First-principles data

r²SCAN+rVV10 run on Fm-3m MgO(100) on P42/m PdS(001) finished: ideal work of separation = 0.755 J/m^2, closest atomic contact across the interface = 2.13 Å, interface dipole potential = -1.47 eV
r²SCAN+rVV10 run on Fm-3m Cu(111) on P63/mmc WSe2(0001) (remark: this method failed a lab check: work of separation) finished: ideal work of separation = 0.801 J/m^2
r²SCAN+rVV10 run on cubic TiW(110) [bcc (110)] grown on zinc-blende BN(110) (remark: this method failed a lab check: work of separation) finished: ideal work of separation = 3.60 J/m^2
r²SCAN+rVV10 run on Fm-3m ZrO2(111) on P42/ncm AuI(001) finished: ideal work of separation = 0.261 J/m^2, closest atomic contact across the interface = 3.13 Å, interface dipole potential = 0.0240 eV